First-principles data

When TiCrSi3C5 (space group P3m1, trigonal) is calculated with BLYP+SOC, the maximum spin magnetic moment on a single atom is 1.989 Bohr magnetons and the maximum absolute m_orb over all atomic sites is 0.018 Bohr magnetons.

When Ba2CoGa (space group R3m) is calculated with r²SCAN+rVV10 (remark: doubtful), the ⟨vF⟩ is 1.952 10⁵ m/s.